gas-phase reaction ZrCl4(PH3) → ZrCl4 + PH3 | a collision-limit estimate on r2SCAN-D4//PBE0-D3(BJ) (remark: not checked against measurements) | maximum possible log10 k∞ at 200 °C, k∞ in s⁻¹ 12.6